Computed values

| Formula | Symmetry | System | Functional | Result | expt. |
|---|---|---|---|---|---|
| Cu₄Ti₃ | I4/mmm | -1.2% biaxial strain in the (001) plane | r2SCAN | lattice constant a 3.079 Å; lattice constant c 20.07 Å; density 6.943 g/cm³; mean distance to the nearest neighbour 2.561 Å; shortest distance from Ti to its first shell of neighbours 2.602 Å; longest distance from Ti to its first shell of neighbours 3.188 Å | unstrained Cu4Ti3 (tetragonal, I4/mmm): a = 3.13, c = 19.94 Å |
| Sn2Cr3Se8 | C2/m | - | MACE-MPA-0 (machine-learned potential) | shear modulus (Hill average) 17.74 GPa; Young's modulus (Hill average) 43.16 GPa; Poisson's ratio (Hill average) 0.217; longitudinal speed of sound in a polycrystal 3.013 km/s; transverse speed of sound in a polycrystal 1.812 km/s; elastic Debye temperature 206.2 K | - |